Computed values

We ran PBEsol on NbMoPt4 in Pmmm and found that its DOS within ~0.4 eV of EF is 0.580 states/eV per atom.

We ran r2SCAN on CuNi3Sn2Sb in Cm and found that its DOS within ~0.4 eV of EF is 0.435 states/eV per atom.

When Cd substituting for Mg in Mg2MnRh3 in P4/mmm (1 in 8) is calculated with N12, the DOS within ~0.4 eV of EF is 0.807 states/eV per atom, the total spin moment ms of the cell is 0.051 μ_B and the maximum spin magnetic moment on a single atom is 3.346 μ_B.

We ran LDA on monoclinic NiAg5Cu6Sn4 in Pm, #6 and found that its DOS within ~0.4 eV of EF is 0.312 states/eV per atom.

We ran r2SCAN on tetragonal CaFeB in P4/nmm, #129 and found that its DOS within ~0.4 eV of EF is 0.561 states/eV per atom, its electron spin polarization in an energy window around EF is -44.12 % and its maximum spin magnetic moment on a single atom is 1.153 μ_B.

We ran LDA on Au substituting for Mg (13-fold site) in Mg6CoSn2 in P-62m (1 in 18) and found that its DOS within ~0.4 eV of EF is 0.479 states/eV per atom.

When 4Ha-TaSe2 is calculated with TM, the DOS within ~0.4 eV of EF is 0.658 states/eV per atom.

We ran SCAN on a S atom occupying a B lattice site in AlB2-type ZrB2 in P6/mmm, #191 (substituted fraction x = 1/16) and found that its DOS within ~0.4 eV of EF is 0.253 states/eV per atom.